First-principles data

We ran PET-MAD-S 1.6 (machine-learned potential) on ε-OTi and found that its lowest ω_opt(Γ) (< 0 if imaginary) is 275.6 cm^-1.
When hexagonal AsLaSb [P-6m2] is calculated with PBEsol, the lowest ω_opt(Γ) (< 0 if imaginary) is 61.87 cm^-1.
When ZrPt2S2Se4 [P3m1] (+1.5% shear strain between [11-20] and [1-100]) is calculated with r2SCAN+D3(BJ), the lowest ω_opt(Γ) (< 0 if imaginary) is 24.75 cm^-1.
We ran HSE06 on tetragonal AlIr2VY [I-4m2] and found that its lowest ω_opt(Γ) (< 0 if imaginary) is 113.9 cm^-1.